DFT results

With HSE06 hybrid DFT, we obtain for AlMo5 in Cmmm an incompressibility of 245 GPa.

With rev-vdW-DF2, we obtain for AgCdCuS2SnTe2 in C2 an incompressibility of 47 GPa.

Calculations on IrPt3Si8 in Pm-3m with GGA-PBEsol yield an incompressibility of 180 GPa.

With GGA-PBEsol, we obtain for La2Sr in I4/mmm an incompressibility of 21 GPa.

With PET-OMat-S (machine-learned potential), we obtain for CuGeNb in I4/mmm an incompressibility of 154 GPa.

With PET-MAD-S 1.6 (machine-learned potential), we obtain for CsRbSc2Se4 in P-6m2 an incompressibility of 41 GPa.

Calculations on Ba5TeSe4 in Immm with MACE-MPA-0 (machine-learned potential) yield an incompressibility of 37 GPa.

Calculations on BaPb5Sr2Ta4O18 in P-6 with GGA-PBEsol yield an incompressibility of 90 GPa.

With GGA-PBEsol, we obtain for Pt2Al in Cmc21 an incompressibility of 211 GPa.

With SevenNet-l3i5+D3(BJ) (machine-learned potential), we obtain for AcCuO6S in P312 an incompressibility of 139 GPa.

With SevenNet-0 (machine-learned potential), we obtain for O6PdPt2Sr in Cmmm an incompressibility of 167 GPa.

Calculations on Co2CuPt6W3 in Cmmm with EAM (force field) yield an incompressibility of 198 GPa.

With PET-MAD-S 1.6 (machine-learned potential), we obtain for InN2Ti4Zn in P-6m2 an incompressibility of 136 GPa.

Calculations on HfSSe5Zr2 in Cm with PET-OMAD-S+D3(BJ) (machine-learned potential) yield an incompressibility of 44 GPa.

Calculations on Pb3GeS3Se in Pmmm with GGA-PBEsol yield an incompressibility of 60 GPa.

Calculations on CdHg5Se2Te4 in Cm with Stillinger-Weber (force field) yield an incompressibility of 45 GPa.